Simulation summary

With r2SCAN, we obtain for Zr2Ir5Ga (Pbam) a Zr 4d partial density of states at the Fermi level per eV per Zr atom of 0.13, an Ir 5d partial density of states at the Fermi level per eV per Ir atom of 0.66, a Ga 4s partial density of states at the Fermi level per eV per Ga atom of 0.018 and a Ga 4p partial density of states at the Fermi level per eV per Ga atom of 0.11.
With r2SCAN, we obtain for Al5Co6Hf (Cmmm, #65) a Hf 5d partial density of states at the Fermi level per eV per Hf atom of 0.20, a Co 3d partial density of states at the Fermi level per eV per Co atom of 0.29 and an Al 3p partial density of states at the Fermi level per eV per Al atom of 0.12.
Calculations on Au2Mg8Pd (Immm, #71) with r2SCAN yield a Pd 4d partial density of states at the Fermi level per eV per Pd atom of 0.11 and an Au 5d partial density of states at the Fermi level per eV per Au atom of 0.032.
Calculations on GeIn3La3Rh2 (P-62m, #189) with r2SCAN yield a Ge 4p partial density of states at the Fermi level per eV per Ge atom of 0.10.